formula; space group; theory; remark; result
ScRu3C; Pm-3m; MS2; doubtful; near-Fermi-level density of states (DOS, window half-width ≈ 0.4 eV) 0.519 states/eV per atom
α-Cr; -; SCAN; -; "near-Fermi-level density of states (DOS, window half-width ≈ 0.4 eV) 0.637 states/eV per atom; Drude ħω_p (rms average over x, y and z) 7.364 eV; ρ × λ (directional average) 5.968 10⁻¹⁶ Ω m²"